First-principles data

Calculations on a surface Hf atom (bonded to 6 O, and to O of the adsorbate; 1.6 Å below the adsorbate-free surface's top heavy atom; one of 2 alike) beside the adsorbed product of the step O-H* + Si(OEt)4 → O-Si(OEt)3* + EtOH on hydroxylated monoclinic HfO2(-111), with 2.3 terminal OH and 2.3 bridging OH per nm² (coverage 0.76 per nm²) with PBEsol ΔSCF on r²SCAN+rVV10 geometries (remark: its lab check passed, but had no case like this; the product may have lower forms; less sure for a transition metal in a compound) yield a Hf 4f7/2 BE shift from the substrate signal of 0.17 eV.